First-principles data

compound, system, functional, remark, result
a-In-Ga-O (cation ratio In:Ga = 1:2), "Ga atom (bonded to 5 O; 2.82 Å from the defect) at interstitial H (charge -1; as H on metal; nearest metals Ga at 1.5 Å, In at 2.7 Å, Ga at 2.8 Å, Ga at 3.5 Å and Ga at 3.6 Å)", r²SCAN, "not checked against measurements; a learned potential made the glass; usually not the lowest form at this charge; includes a lasting rearrangement of the glass; without the cell's charged background, about 0.2 eV higher per unit of positive charge; with the core hole its sign may differ", initial-state Ga 1s core-level shift (CLS) from the mean Ga binding energy in the defect-free film -0.09 eV; initial-state ΔBE(Ga 1s) vs. the same atom without the defect 0.24 eV
amorphous In-Ga-Zn oxide (In:Ga:Zn = 2:1:3), "Ga atom (bonded to 4 O; 2.49 Å from the defect) at an O vacancy holding one H (charge -1; as H on metal; the missing O was bonded to 2 In and 2 Zn; nearest metals Zn at 1.7 Å, In at 1.8 Å, Zn at 2.0 Å, In at 2.4 Å and In at 3.5 Å)", r²SCAN, "not checked against measurements; a learned potential made the glass; it may ionize in a larger cell; metals trap two of the electrons, and in HSE06 such forms are almost never as stable as charge +1; without the cell's charged background, about 0.2 eV higher per unit of positive charge; with the core hole its sign may differ", initial-state Ga 1s core-level shift (CLS) from the mean Ga binding energy in the defect-free film 0.10 eV; initial-state ΔBE(Ga 1s) vs. the same atom without the defect 0.20 eV
a-In-Ga-O (cation ratio In:Ga = 1:1), "Ga atom (neighbours O at 1.79, 1.87, 1.87 and 2.00 Å; nearest metal In at 3.01 Å; 2.3 Å from the defect) at an O vacancy (charge +2; the missing O was bonded to 1 In and 3 Ga; nearest metals Ga at 2.2 Å, Ga at 2.3 Å, Ga at 2.3 Å, In at 2.7 Å and Ga at 3.0 Å)", r²SCAN, "not checked against measurements; a learned potential made the glass; without the cell's charged background, about 0.2 eV higher per unit of positive charge; with the core hole its sign may differ", initial-state Ga 1s core-level shift (CLS) from the mean Ga binding energy in the defect-free film 0.52 eV; initial-state ΔBE(Ga 1s) vs. the same atom without the defect 0.63 eV
a-Ga-Zn-O (cation ratio Ga:Zn = 2:1), "Ga atom (bonded to 4 O and 1 H; to 4 O without the defect; 1.79 Å from the defect) at interstitial H (charge -1; as H on metal; nearest metals Zn at 1.6 Å, Ga at 1.8 Å, Ga at 2.9 Å, Zn at 3.1 Å and Zn at 3.2 Å)", r²SCAN, "not checked against measurements; a learned potential made the glass; usually not the lowest form at this charge; without the cell's charged background, about 0.2 eV higher per unit of positive charge; with the core hole its sign may differ", initial-state Ga 1s core-level shift (CLS) from the mean Ga binding energy in the defect-free film -0.41 eV; initial-state ΔBE(Ga 1s) vs. the same atom without the defect -0.02 eV
amorphous In-Ga-Zn oxide (In:Ga:Zn = 1:2:1), "Ga atom (bonded to 5 O; to 4 O without the defect; 3.10 Å from the defect) at interstitial H (charge -1; as a hydroxyl; nearest metals In at 2.7 Å, In at 2.9 Å, Ga at 3.1 Å, Ga at 3.2 Å and In at 3.2 Å)", r²SCAN, "not checked against measurements; a learned potential made the glass; metals trap two of the electrons, and in HSE06 such forms are almost never as stable as charge +1; includes a lasting rearrangement of the glass; without the cell's charged background, about 0.2 eV higher per unit of positive charge; with the core hole its sign may differ", initial-state Ga 1s core-level shift (CLS) from the mean Ga binding energy in the defect-free film -0.07 eV; initial-state ΔBE(Ga 1s) vs. the same atom without the defect -0.33 eV
a-InGaZnO (In:Ga:Zn = 3:2:1), "Ga atom (bonded to 4 O; to 6 O without the defect; 2.49 Å from the defect) at an O vacancy (charge +2; the missing O was bonded to 1 In, 2 Ga and 1 Zn; nearest metals Zn at 2.4 Å, Ga at 2.5 Å, In at 2.8 Å, Ga at 2.9 Å and Ga at 3.5 Å)", r²SCAN, "not checked against measurements; a learned potential made the glass; without the cell's charged background, about 0.2 eV higher per unit of positive charge; with the core hole its sign may differ", initial-state Ga 1s core-level shift (CLS) from the mean Ga binding energy in the defect-free film 0.35 eV; initial-state ΔBE(Ga 1s) vs. the same atom without the defect 0.13 eV
amorphous InGaZnO4 of low density (5.53 g/cm³), "Ga atom (bonded to 4 O; 3.51 Å from the defect) at two interstitial H from a split H2 (charge 0; as one H on metal and a hydroxyl; the metals nearest to either H are Zn at 1.6 Å, Ga at 2.4 Å, Zn at 2.5 Å, Ga at 2.6 Å and Zn at 2.7 Å)", r²SCAN, not checked against measurements; a learned potential made the glass; with the core hole its sign may differ, initial-state Ga 1s core-level shift (CLS) from the mean Ga binding energy in the defect-free film -0.15 eV; initial-state ΔBE(Ga 1s) vs. the same atom without the defect -0.10 eV
a-In-Ga-O (cation ratio In:Ga = 1:5), "Ga atom (bonded to 5 O; to 4 O without the defect; 3.56 Å from the defect) at an O vacancy (charge +2; the missing O was bonded to 1 In and 2 Ga; nearest metals In at 2.3 Å, Ga at 2.5 Å, Ga at 2.9 Å, Ga at 3.1 Å and Ga at 3.3 Å)", r²SCAN, "not checked against measurements; a learned potential made the glass; includes a lasting rearrangement of the glass; without the cell's charged background, about 0.2 eV higher per unit of positive charge; with the core hole its sign may differ", initial-state Ga 1s core-level shift (CLS) from the mean Ga binding energy in the defect-free film 0.49 eV; initial-state ΔBE(Ga 1s) vs. the same atom without the defect -0.36 eV
a-InGaZnO (In:Ga:Zn = 4:1:1), "Ga atom (bonded to 4 O; 3.91 Å from the defect) at an O vacancy (charge +2; the missing O was bonded to 4 In; nearest metals In at 2.2 Å, In at 2.5 Å, In at 2.5 Å, In at 2.6 Å and In at 3.1 Å)", r²SCAN, "not checked against measurements; a learned potential made the glass; without the cell's charged background, about 0.2 eV higher per unit of positive charge; with the core hole its sign may differ", initial-state Ga 1s core-level shift (CLS) from the mean Ga binding energy in the defect-free film 0.21 eV; initial-state ΔBE(Ga 1s) vs. the same atom without the defect 0.09 eV
a-Ga-Zn-O (cation ratio Ga:Zn = 5:1), "Ga atom (neighbours O at 1.87, 1.88, 1.91, 1.92 and 2.03 Å; nearest metal Ga at 2.81 Å), melt-quench model no. 4, without defects", r²SCAN, not checked against measurements; a learned potential made the glass, initial-state Ga 1s core-level shift (CLS) from the mean Ga binding energy in the defect-free film -0.26 eV
amorphous In-Ga oxide (In:Ga = 3:1), "Ga atom (bonded to 5 O; 3.57 Å from the defect) at interstitial H (charge +1; as a hydroxyl; nearest metals In at 2.5 Å, In at 2.7 Å, In at 2.9 Å, In at 3.2 Å and In at 3.3 Å)", r²SCAN, "not checked against measurements; a learned potential made the glass; without the cell's charged background, about 0.2 eV higher per unit of positive charge; with the core hole its sign may differ", initial-state Ga 1s core-level shift (CLS) from the mean Ga binding energy in the defect-free film 0.03 eV; initial-state ΔBE(Ga 1s) vs. the same atom without the defect -0.04 eV
a-InGaZnO (In:Ga:Zn = 3:1:1), "Ga atom (bonded to 4 O; 3.20 Å from the defect) at interstitial H (charge -1; as H on metal; nearest metals In at 1.8 Å, In at 2.3 Å, In at 2.7 Å, In at 3.0 Å and Ga at 3.2 Å)", r²SCAN, "not checked against measurements; a learned potential made the glass; usually not the lowest form at this charge; without the cell's charged background, about 0.2 eV higher per unit of positive charge; with the core hole its sign may differ", initial-state Ga 1s core-level shift (CLS) from the mean Ga binding energy in the defect-free film 0.21 eV; initial-state ΔBE(Ga 1s) vs. the same atom without the defect 0.02 eV
a-InGaZnO (In:Ga:Zn = 2:3:1), "Ga atom (bonded to 5 O; 3.73 Å from the defect) at interstitial H (charge +1; as a hydroxyl; nearest metals Ga at 2.3 Å, Ga at 2.5 Å, Ga at 2.5 Å, Ga at 2.9 Å and Zn at 3.0 Å)", r²SCAN, "not checked against measurements; a learned potential made the glass; includes a lasting rearrangement of the glass; without the cell's charged background, about 0.2 eV higher per unit of positive charge; with the core hole its sign may differ", initial-state Ga 1s core-level shift (CLS) from the mean Ga binding energy in the defect-free film 0.11 eV; initial-state ΔBE(Ga 1s) vs. the same atom without the defect -0.05 eV
a-InGaZnO (In:Ga:Zn = 1:3:2), "Ga atom (bonded to 4 O; 2.89 Å from the defect) at an O vacancy (charge 0; the missing O was bonded to 2 In and 1 Ga; nearest metals In at 1.3 Å, In at 1.8 Å, Ga at 2.9 Å, Zn at 3.3 Å and Zn at 3.5 Å)", r²SCAN, not checked against measurements; a learned potential made the glass; with the core hole its sign may differ, initial-state Ga 1s core-level shift (CLS) from the mean Ga binding energy in the defect-free film 0.09 eV; initial-state ΔBE(Ga 1s) vs. the same atom without the defect 0.45 eV
a-InGaZnO (In:Ga:Zn = 3:1:2), "Ga atom (bonded to 4 O; 2.53 Å from the defect) at an O vacancy with one H 4.4 Å away (charge -1; as H on metal; the missing O was bonded to 3 In; the metals nearest to the vacant site are In at 1.5 Å, In at 2.2 Å, Ga at 2.5 Å, In at 2.7 Å and In at 3.5 Å)", r²SCAN, "not checked against measurements; a learned potential made the glass; it may ionize in a larger cell; metals trap two of the electrons, and in HSE06 such forms are almost never as stable as charge +1; includes a lasting rearrangement of the glass; without the cell's charged background, about 0.2 eV higher per unit of positive charge; with the core hole its sign may differ", initial-state Ga 1s core-level shift (CLS) from the mean Ga binding energy in the defect-free film 0.44 eV; initial-state ΔBE(Ga 1s) vs. the same atom without the defect 0.49 eV
a-InGaZnO (In:Ga:Zn = 1:1:2), "Ga atom (bonded to 4 O; 3.46 Å from the defect) at an O vacancy holding one H (charge -1; as H on metal; the missing O was bonded to 2 Ga and 1 Zn; nearest metals Ga at 1.5 Å, Ga at 1.7 Å, Zn at 2.1 Å, Zn at 3.2 Å and Zn at 3.4 Å)", r²SCAN, "not checked against measurements; a learned potential made the glass; metals trap two of the electrons, and in HSE06 such forms are almost never as stable as charge +1; without the cell's charged background, about 0.2 eV higher per unit of positive charge; with the core hole its sign may differ", initial-state Ga 1s core-level shift (CLS) from the mean Ga binding energy in the defect-free film 0.09 eV; initial-state ΔBE(Ga 1s) vs. the same atom without the defect -0.12 eV